First-principles data

Task: estimate the LAK on r2SCAN geometries result for the 24 Ga atoms in amorphous InGaZnO4 cooled from the melt at 3 K/ps (melt-quench model no. 4, without defects) (remark: such values missed their lab check; a learned potential made the glass).
Answer: all-site mean magnitude of C_Q (eQV_zz/h) for ⁷¹Ga 16.2 MHz, ⟨abs(C_Q)⟩ of ⁷¹Ga over the 17 sites with 4 Ga–O bonds each 17.0 MHz and ⟨abs(C_Q)⟩ of ⁷¹Ga over the 7 sites with 5 Ga–O bonds each 14.5 MHz